DFT results

r2SCAN predicts that trigonal Ta<sub>2</sub>VSi<sub>2</sub>C<sub>5</sub> (P3m1, trigonal) has an average volume per atom of 12 Å^3/atom.